{"compound": "α-PbO2-type GeO2", "system": "Pb substituting for Ge (Pb_Ge), substituted fraction x = 1/8", "method": "vdW-DF-C09", "remark": "doubtful: it includes the strain energy of another functional's geometry", "substitutional energy [eV]": 3.5}
{"compound": "Y4Zn3Al", "space_group": "Pmmm", "system": "Hf substituting for Y (next to 2 Al and 6 Zn), 1 in 16", "method": "r2SCAN", "substitutional energy [eV]": 0.7}
{"compound": "Ta2Pd3", "space_group": "I4/mmm", "system": "Nb substituting for Ta (Nb_Ta), substituted fraction x = 1/10", "method": "r2SCAN", "substitutional energy [eV]": 0.0}
{"compound": "K2VFCl4", "space_group": "P4/mmm", "system": "Co substituting for vanadium (Co_V), substituted fraction x = 1/4", "method": "r2SCAN", "substitutional energy [eV]": 3.2}
{"compound": "SnS2", "space_group": "R-3m", "system": "Hf substituting for Sn (site 2 of 2), 1 in 12", "method": "MS0", "remark": "doubtful: it includes the strain energy of another functional's geometry", "substitutional energy [eV]": -3.2}
{"compound": "PdAu", "space_group": "C2/m", "system": "Cu substituting for Au, 1 in 18", "method": "PBEsol", "substitutional energy [eV]": 0.0}
{"compound": "TaW6Al", "space_group": "P4/mmm", "system": "Ge substituting for Al (Ge_Al), substituted fraction x = 1/4", "method": "BEEF-vdW", "remark": "doubtful: it includes the strain energy of another functional's geometry", "substitutional energy [eV]": 0.8}
{"compound": "V7Pt", "space_group": "Im-3m", "system": "Cu substituting for Pt, 1 in 4", "method": "HSE06", "substitutional energy [eV]": 3.1}
{"compound": "TiRhCuSn", "space_group": "F-43m", "system": "Zr substituting for Ti (Zr_Ti), substituted fraction x = 1/8", "method": "PET-MAD-S 1.6 (machine-learned potential)", "substitutional energy [eV]": -0.3}
{"compound": "anosovite-type Ta3N5", "system": "Zr substituting for Ta (Zr_Ta) (site 2 of 2), substituted fraction x = 1/18", "method": "AM05", "remark": "doubtful: it includes the strain energy of another functional's geometry", "substitutional energy [eV]": 0.4}
{"compound": "Hf3Ta2Ga3", "space_group": "P63/mcm", "system": "Ge substituting for Ga (Ge_Ga), substituted fraction x = 1/12", "method": "AM05", "remark": "doubtful: it includes the strain energy of another functional's geometry", "substitutional energy [eV]": -0.8}
{"compound": "Zn2Ga", "space_group": "I4/mmm", "system": "Ge substituting for Ga, 1 in 9", "method": "HSE06", "remark": "doubtful: the cells may differ in a second way, such as a distortion that only some of them made, so their differences needn't come from the stated change", "substitutional energy [eV]": 0.6}
{"compound": "LaCuO3", "space_group": "R-3c", "system": "Br substituting for Cu, 1 in 8", "method": "vdW-DF-cx", "remark": "doubtful: it includes the strain energy of another functional's geometry", "substitutional energy [eV]": 2.8}
{"compound": "Co2Si-type Pd2Sn", "system": "Bi substituting for Sn (Bi_Sn), substituted fraction x = 1/8", "method": "SevenNet-l3i5 (machine-learned potential)", "substitutional energy [eV]": 0.9}
{"compound": "Sr2SnO2S2", "space_group": "C2/m", "system": "Br substituting for S, 1 in 8", "method": "r2SCAN+D3(BJ)", "substitutional energy [eV]": 1.0}
{"compound": "Y2HfN3", "space_group": "I4/mmm", "system": "La substituting for Y (La_Y), substituted fraction x = 1/10", "method": "r2SCAN-L", "remark": "doubtful: it includes the strain energy of another functional's geometry", "substitutional energy [eV]": 1.6}